Computed values

## (101) surface of α-cristobalite SiO₂ with 4.9 Q³ silanols per nm², reaction Y-O-H* + TiCl4 → Y-O-TiCl3* + HCl (next cycle's ligand exchange; following O-H* + YCp3 → O-Y(C5H5)2* + CpH and then O-Y(C5H5)2* + H2O → O-Y(C5H5)(OH)* + CpH and then O-Y(C5H5)(OH)* + H2O → O-Y(OH)2* + CpH; the grafted Y is bonded to three O and one OH of the surface), 1.63 nm² surface cell
rev-vdW-DF2//r2SCAN+rVV10 results
remark: r2SCAN+rVV10 missed its lab check on barriers; a surface group had already gained or lost an atom, unlike in the equation; the starting fragment isn't quite the equation's
forward barrier from the adsorbed state: 0.74 eV
energy of the activated complex with the isolated reactants taken as zero: -1.04 eV
reverse barrier from the adsorbed products: 0.26 eV
overall activation energy (maximum energy increase from any state to any later state, including desorption): 0.90 eV

## hydroxylated monoclinic HfO₂(-111) surface with terminal and bridging OH densities of 2.3 and 2.3 nm⁻², respectively, reaction O-Ti(OiPr)3* + H2O → O-Ti(OH)(OiPr)2* + iPrOH (co-reactant's ligand exchange; following O-H* + Ti(OiPr)4 → O-Ti(OiPr)3* + iPrOH; the grafted Ti is bonded to two O of the surface), surface cell area 1.31 nm²
ωB97M-V//r2SCAN+rVV10 results
remark: r2SCAN+rVV10 missed its lab check on barriers; the barrier may be largely the molecule's release from another site
Ea (relative to the adsorbed state): 1.68 eV
ΔE‡ measured from the infinitely separated reactants: 0.40 eV
reverse barrier from the adsorbed products: 0.19 eV

## (001)-oriented Si with an otherwise H-saturated 2×1 surface reconstruction, reaction F* + H* → HF(g) (recombinative desorption) at facing atoms of two dimer rows (Si-F and Si-H), 2.36 nm² surface cell
rev-vdW-DF2//r2SCAN+rVV10 results
remark: r2SCAN+rVV10 missed its lab check on barriers
activation energy: 2.97 eV
reverse barrier from the adsorbed products: 0.00 eV
overall activation energy (maximum energy increase from any state to any later state, including desorption): 3.28 eV

## (111) surface of germanium with one H atop every top-layer Ge atom, etch step I(g) → I (on its neighbour Ge), with the surface's Ge-Ge (the named bond) parted, which frees GeI3 (the first reaction of I• near the Ge-Ge back bond of (*Ge)GeI3), surface unit cell of 1.25 nm²
HSE06-D3(BJ)//r2SCAN+rVV10 results
remark: this method missed its lab check on barriers; a barrierless path may exist; a lower path may exist; another bond may react more easily; semilocal DFT tends to lower or remove radicals' barriers
activation energy Ea, referenced to the adsorbed state: 0.82 eV
reverse barrier: 1.27 eV

## β-Si₃N₄(0001) terminated with 6.0 NH₂ and 6.0 NH groups per nm², reaction N-H* + N-Ga(NH2)2* → (N)2Ga(NH2)* + NH3 (condensation; following N-H* + GaMe3 → N-GaMe2* + CH4 and then N-GaMe2* + NH3 → N-GaMe(NH2)* + CH4 and then N-GaMe(NH2)* + NH3 → N-Ga(NH2)2* + CH4; the grafted Ga is bonded to one N and one NH2 of the surface), 1.50 nm² surface cell
HSE06-D3(BJ)//r2SCAN+rVV10 with a ωB97M-V cluster correction results
remark: not checked against measurements; a higher saddle may lie on the way; the saddle covers only part of the step
activation energy: 0.81 eV
reverse barrier from the adsorbed products: 0.65 eV

## clean GaAs (110), reaction PH2C(CH3)3(g) → PHC(CH3)3* + H* (dissociative adsorption; PHC(CH3)3 goes to the As atom and H to the Ga atom) at two top atoms that face each other across a trough (bare Ga and bare As), surface cell area 1.35 nm²
RPBE//r2SCAN+rVV10 results
remark: r2SCAN+rVV10 missed its lab check on barriers; a higher saddle may lie on the way
Ea (relative to the adsorbed state): 1.39 eV
ΔE‡ measured from the infinitely separated reactants: 1.16 eV
reverse barrier: 0.45 eV

## pristine AlN(10-10) surface, reaction SiH3(NiPr2) → SiH3* + NiPr2* (dissociative adsorption), surface cell area 0.93 nm²
ωB97M-V//r2SCAN+rVV10 results
remark: r2SCAN+rVV10 missed its lab check on barriers; a barrierless path may exist; a lower path may exist
Ea (relative to the adsorbed state): 0.61 eV
ΔE‡ measured from the infinitely separated reactants: -1.19 eV
reverse barrier: 1.15 eV
overall activation energy, largest rise from any state to a later one: 0.61 eV

## amorphous HfAl2O5, reaction Hf-O + NH3 → Hf-NH2 + H-O of one molecule with one Hf-O bond, at the bond with the lowest transition state found
r2SCAN+rVV10 results
remark: barely checked against measurements; a learned potential made the glass; probably about 0.2 eV too low, to judge by coupled cluster on molecules; the search is unsure in glasses with a metal; the molecule may have easier ways to react; the attacked bond doesn't fully break; a higher saddle may lie on the way
barrier to reaction from the molecule's energetically most favourable state beside the bond: 0.47 eV